First-principles data

r²SCAN run on monoclinic NaCuHfS3 in P2_1/m finished: CBM effective mass = 0.65 m_0
r²SCAN run on orthorhombic HfZr2Cu3Al3 in Amm2 finished: electric field gradient V_zz at Hf = -21.5 ×10²¹ V/m², asymmetry parameter of the electric field gradient at Hf = 0.49, absolute value of the nuclear quadrupole coupling constant of hafnium = 1754 MHz, highest ν_NQR(Hf) = 366 MHz, electric field gradient V_zz at Zr = -8.77 ×10²¹ V/m², asymmetry parameter of the electric field gradient at Zr = 0.63